Simulation summary

## Y3ZnC (Cmcm)
r2SCAN meta-GGA results
largest atomic moment: 0.12 μB
magnetisation: 0.08 T
size of the spin polarisation at Fermi level: 16 %

## Co2NiBe3 (P4/nmm)
r2SCAN meta-GGA results
remark: the magnetic order is undecided
largest atomic moment: 0.36 μB
magnetisation: 0.00 T
size of the spin polarisation at Fermi level: 0.0 %
lead of parallel spins over the best other order: -1 meV per magnetic atom

## Li6CoF8 (Fm-3m)
r2SCAN+U results
largest atomic moment: 2.60 μB
magnetisation: 0.00 T
lead of parallel spins over the best other order: -0.7 meV per magnetic atom

## TiCrRh2 (Fm-3m)
GGA-PBE results
largest atomic moment: 2.94 μB
magnetisation: 0.80 T
size of the spin polarisation at Fermi level: 68 %
lead of parallel spins over the best other order: 1 meV per magnetic atom

## LiCo3O4 (C2/m)
r2SCAN+U results
largest atomic moment: 2.90 μB
magnetisation: 0.00 T
lead of parallel spins over the best other order: -14 meV per magnetic atom

## TiRhGa (F-43m)
r2SCAN meta-GGA results
remark: the magnetic order is undecided
largest atomic moment: 0.84 μB
magnetisation: 0.33 T
size of the spin polarisation at Fermi level: 56 %
lead of parallel spins over the best other order: 62 meV per magnetic atom

## Ca2PtZnGe2 (P-6m2)
r2SCAN+rVV10 results
remark: the magnetic order is undecided
largest atomic moment: 0.06 μB
magnetisation: 0.02 T
size of the spin polarisation at Fermi level: 20 %

## ScCrC2 (P63/mmc)
r2SCAN meta-GGA results
largest atomic moment: 1.20 μB
magnetisation: 0.00 T
size of the spin polarisation at Fermi level: 0.0 %
lead of parallel spins over the best other order: -70 meV per magnetic atom

## Sc2SnB2 (P-6m2)
r2SCAN meta-GGA results
remark: the magnetic order is undecided
largest atomic moment: 0.08 μB
magnetisation: 0.05 T
size of the spin polarisation at Fermi level: 12 %
lead of parallel spins over the best other order: 0.1 meV per magnetic atom

## TaTe2 (R3m)
r2SCAN+rVV10 results
largest atomic moment: 0.46 μB
magnetisation: 0.00 T
lead of parallel spins over the best other order: -13.4 meV per magnetic atom

## LiMnCrO4 (Imma)
r2SCAN+U results
largest atomic moment: 2.67 μB
magnetisation: 0.00 T
lead of parallel spins over the best other order: -4 meV per magnetic atom

## Li2FeIO6 (R-3)
r2SCANh results
largest atomic moment: 4.03 μB
magnetisation: 0.00 T
lead of parallel spins over the best other order: -29 meV per magnetic atom